DFT results

At the PBEsol on HSE06 geometries level, Mg on Al's site in wurtzite AlN in P63mc (charge 0, spin 1/2, about C3v symmetry, nucleus: Al with 4 N at 1.87 to 1.91 Å, 1.91 Å from the atom with the most spin, mean of 3 alike) shows a ²⁷Al C$_Q$ of 4.59 MHz and a site spin magnetisation (Voronoi-cell integration) of 0.000 electrons.
According to DFT-HSE06, the Si–vacancy complex (Si$_{Al}$–V$_{Al}$) in α-alumina in R$\bar{3}$c (charge +1, spin 3/2, about C3 symmetry, nucleus: Al with 6 O at 1.85 to 1.96 Å, 4.0 Å from the atom with the most spin, mean of 3 alike) (remark: the ground state is unsure) has a ²⁷Al C$_Q$ of 3.19 MHz, an EFG asymmetry parameter η of 0.62, a site spin magnetisation (Voronoi-cell integration) of 0.006 electrons, a PAW-sphere s spin population of the atom of 0.001 electrons, a p contribution to the site's PAW-sphere spin magnetisation of 0.003 electrons and an integrated d spin density inside the atomic PAW sphere of 0.002 electrons.